MgRh$_4$Y$_3$ (R-3m) was studied in r2SCAN, where its lowest principal value of ρ$_e$-ph at room temperature from r2SCAN with any correction for spin-orbit interaction equals 5.53 uOhm cm. Within r2SCAN, PdV$_7$ (Im-3m) (spin-orbit: if heavy) is found to have a lowest principal value of ρ$_e$-ph at room temperature from r2SCAN with any correction for spin-orbit interaction of 30.83 uOhm cm, a ρ$_{max}$/ρ$_{min}$ over directions (r2SCAN, SOC-corrected where applicable) of 1.00, a phonon contribution to the resistivity at 77 K from Ziman's formula with the r2SCAN functional and any spin-orbit coupling (SOC) correction of 4.04 uOhm cm, a (1/ρ)(dρ/dT) of the phonon-limited resistivity at room temperature in r2SCAN with any SOC correction of 0.375 % per K, an electron Drude lifetime τ$_D$ at room temperature from r2SCAN, with spin–orbit correction if any of 7.9 fs and a plasma energy ħω_p calculated with r2SCAN, including any SOC shift of 4.49 eV.